formula; space group; system; theory; result
orthorhombic NiSi; #59; -; HSE03; DOS near EF (about ±0.4 eV) 0.220 states/eV per atom
WNi9Sn2; P4/mmm; -; HSE03; DOS near EF (about ±0.4 eV) 0.599 states/eV per atom
cubic Pd7Te; #225; -; MS2; DOS near EF (about ±0.4 eV) 1.159 states/eV per atom
RhIn6; P4/mmm; -; PBEsol; DOS near EF (about ±0.4 eV) 0.468 states/eV per atom
La2Co3NiSi4; C222; Zn substituting for Co (site 1 of 3), 1 in 9; r2SCAN; "DOS near EF (about ±0.4 eV) 0.541 states/eV per atom; DOS spin polarization near EF 2.19 %; maximum local spin moment 1.327 μ_B"
fluorite-type PtAl2; -; Pt-site Cd, 1/16 substitution; r²SCAN+SOC; DOS near EF (about ±0.4 eV) 0.362 states/eV per atom
rhombohedral PtCoO2; #166; -; r2SCAN; DOS near EF (about ±0.4 eV) 0.152 states/eV per atom
tetragonal CdSnTe2; #123; -; LAK; DOS near EF (about ±0.4 eV) 0.211 states/eV per atom
monoclinic La2Pt2Ga3Ge3; #5; -; r2SCAN; "DOS near EF (about ±0.4 eV) 0.280 states/eV per atom; excess enthalpy over a mechanical mixture of I4mm LaPtGa3 and I4mm LaPtGe3 -24.47 meV/atom"
PdCoO2 delafossite; -; Pd-site Ca, 1/7 substitution; r2SCAN; DOS near EF (about ±0.4 eV) 0.188 states/eV per atom
tetragonal MgSc3Ru2; #123; Mg-site Ag, 11.1% Ag-doped; LDA; DOS near EF (about ±0.4 eV) 0.605 states/eV per atom
Ca3YAu4; Im-3m; neutral O interstitial, 32-atom cell; PBEsol; DOS near EF (about ±0.4 eV) 0.568 states/eV per atom